| formula | space group | theory | result |
|---|---|---|---|
| ScSi$_2$ | I4$_1$/amd | r2SCAN meta-GGA | EFG V$_{zz}$ (Sc) -0.38 ×10²¹ V/m²; electric field gradient asymmetry η at the scandium nucleus 0.37; magnitude of the Sc quadrupole coupling constant 2.01 MHz; highest NQR transition frequency for Sc 0.425 MHz |
| MnCr2O4 | Fd-3m | r²SCAN+U | EFG V$_{zz}$ (Mn) 0.00 ×10²¹ V/m²; EFG V$_{zz}$ (Cr) -2.07 ×10²¹ V/m²; electric field gradient asymmetry η at the chromium nucleus 0.00; magnitude of the Cr quadrupole coupling constant 7.52 MHz; highest NQR transition frequency for Cr 3.76 MHz; EFG V$_{zz}$ (O) -0.163 ×10²¹ V/m² |
| Ce2GdRu2 | C2/c | r2SCAN meta-GGA | EFG V$_{zz}$ (Gd) 10.6 ×10²¹ V/m²; electric field gradient asymmetry η at the gadolinium nucleus 0.15; magnitude of the Gd quadrupole coupling constant 324 MHz; highest NQR transition frequency for Gd 163 MHz; EFG V$_{zz}$ (Ru) 15.0 ×10²¹ V/m²; electric field gradient asymmetry η at the ruthenium nucleus 0.72 |
| CrTi$_3$Te$_6$ | R-3 | r2SCAN meta-GGA | EFG V$_{zz}$ (Cr) -1.09 ×10²¹ V/m²; electric field gradient asymmetry η at the chromium nucleus 0.00; magnitude of the Cr quadrupole coupling constant 3.94 MHz; highest NQR transition frequency for Cr 1.97 MHz; EFG V$_{zz}$ (Te) 9.61 ×10²¹ V/m²; electric field gradient asymmetry η at the tellurium nucleus 0.37 |
| Ba$_4$LaIr$_3$O$_{12}$ | C2/m | r2SCAN meta-GGA | EFG V$_{zz}$ (La) -6.70 ×10²¹ V/m²; electric field gradient asymmetry η at the lanthanum nucleus 0.54; magnitude of the La quadrupole coupling constant 33.4 MHz; highest NQR transition frequency for La 6.93 MHz |
| Tl$_2$AuCl$_4$ | P4/mmm | r²SCAN+rVV10 | EFG V$_{zz}$ (Tl) -2.02 ×10²¹ V/m²; electric field gradient asymmetry η at the thallium nucleus 0.78; EFG V$_{zz}$ (Cl) 15.3 ×10²¹ V/m²; electric field gradient asymmetry η at the chlorine nucleus 0.04; magnitude of the Cl quadrupole coupling constant 30.2 MHz; highest NQR transition frequency for Cl 15.1 MHz |
| Y$_3$ThRu$_4$ | R-3m | r2SCAN meta-GGA | EFG V$_{zz}$ (Th) 18.4 ×10²¹ V/m²; electric field gradient asymmetry η at the thorium nucleus 0.00; magnitude of the Th quadrupole coupling constant 1386 MHz; highest NQR transition frequency for Th 416 MHz |
| Zr$_2$Ga | P6$_3$/mmc | r2SCAN meta-GGA | EFG V$_{zz}$ (Ga) 1.62 ×10²¹ V/m²; electric field gradient asymmetry η at the gallium nucleus 0.00; magnitude of the Ga quadrupole coupling constant 6.69 MHz; highest NQR transition frequency for Ga 3.35 MHz |
| Cs$_2$CaCuBr$_5$ | Cmc2$_1$ | r²SCAN+rVV10 | EFG V$_{zz}$ (Ca) -1.34 ×10²¹ V/m²; electric field gradient asymmetry η at the calcium nucleus 0.81; magnitude of the Ca quadrupole coupling constant 1.32 MHz; highest NQR transition frequency for Ca 0.263 MHz; EFG V$_{zz}$ (Cu) 3.13 ×10²¹ V/m²; electric field gradient asymmetry η at the copper nucleus 0.61 |
| AlZrBr$_7$ | Pc | r²SCAN+rVV10 | EFG V$_{zz}$ (Al) -1.74 ×10²¹ V/m²; electric field gradient asymmetry η at the aluminum nucleus 0.52; magnitude of the Al quadrupole coupling constant 6.18 MHz; highest NQR transition frequency for Al 1.77 MHz; EFG V$_{zz}$ (Zr) 5.00 ×10²¹ V/m²; electric field gradient asymmetry η at the zirconium nucleus 0.53 |
| ZnIn2Cl2F2 | C2/m | r²SCAN+rVV10 | EFG V$_{zz}$ (F) 3.47 ×10²¹ V/m²; electric field gradient asymmetry η at the fluorine nucleus 0.45 |
| ZnWO4 | C2/c | r²SCAN+rVV10 | EFG V$_{zz}$ (Zn) 6.98 ×10²¹ V/m²; electric field gradient asymmetry η at the zinc nucleus 0.47; magnitude of the Zn quadrupole coupling constant 20.6 MHz; highest NQR transition frequency for Zn 5.93 MHz; EFG V$_{zz}$ (W) 26.9 ×10²¹ V/m²; electric field gradient asymmetry η at the tungsten nucleus 0.66 |